Calculated properties

Calculations on the lanthanum tin selenide La₂SnSe₃ (space group P4̄m2) with HSE06 yield a theoretical minimum direct energy gap of 0.55 eV, a density of 6.49 g/cc and a decomposition energy (negative if stable) of 120 meV/atom.